Calculated properties

Q: What does HSE give for the Co_i defect in monoclinic HfO2 (#14) (charge +2, spin 1/2, about Ci symmetry, nucleus: Hf with 7 O at 2.02 to 2.27 Å, 3.29 Å from the atom with the most spin, mean of 2 alike) (remark: hardly checked against measurements for such a metal; the isotropic part lacks core polarization)?
A: The isotropic hyperfine coupling constant of ¹⁷⁷Hf is 2.03 MHz and the ¹⁷⁷Hf anisotropic hyperfine parameter b (A∥ = a + 2b) is 0.16 MHz.